r2SCAN gives ordered Hf₀.₂Ti₀.₈Rh in P4/mmm, No. 123 a first-neighbor distance r(Ti–Rh) of 2.62 Å and a first-neighbor distance r(Hf–Rh) of 2.90 Å.

r2SCAN predicts that TiPd5Sb in P4/mmm has a calculated bandgap energy of 0.00 eV.

r2SCAN gives Hf10Ga3Sb3 in P-62m a shortest Hf–Hf bond length of 2.73 Å, a first-neighbor distance r(Hf–Ga) of 2.79 Å and a first-neighbor distance r(Hf–Sb) of 2.84 Å.

r2SCAN predicts that Li3AuS2 in Ibam has an a-axis electron effective mass of 0.38 m0, an effective electron mass in the b direction of 0.45 m0 and an effective mass of electrons along the crystallographic c axis of 0.47 m0.